First-principles data

## monoclinic BaAs2S4 [Cc]
DD-RSH-CAM with spin-orbit coupling results
theoretical band-gap energy: 3.30 eV

## ZnTe
HSE06 results
theoretical band-gap energy: 2.15 eV
lab value: band gap = 2.26 eV (298 K)

## rhombohedral Gd6WO12 [R-3]
HSE06 results
theoretical band-gap energy: 4.35 eV

## cubic Ca6VO8 [Fm-3m]
HSE06 results
theoretical band-gap energy: 3.03 eV